Simulation summary

crystal & space group & system & theory & remark & result \\
\hline
wurtzite AlN & P63mc & As on N's site, charge +3, spin 1/2, about C1 symmetry, nucleus: Al with 4 N at 1.86 to 1.91 Å, 4.97 Å from the atom with the most spin & hybrid DFT (HSE06) & the sign means little, as η is near 1 & ²⁷Al C_Q -3.82 MHz; EFG asymmetry (V_xx − V_yy)/V_zz 0.91 \\
alpha-Al2O3 & R-3c & Cr on Al's site, charge 0, spin 3/2, about C3 symmetry, nucleus: Al with 6 O at 1.85 to 1.97 Å, 2.8 Å from the atom with the most spin, mean of 3 alike & hybrid DFT (HSE06) & - & ²⁷Al C_Q 1.62 MHz; EFG asymmetry (V_xx − V_yy)/V_zz 0.68; atomic spin population (Voronoi partitioning) 0.002 electrons; local s-channel spin population (PAW-sphere projection) 0.001 electrons \\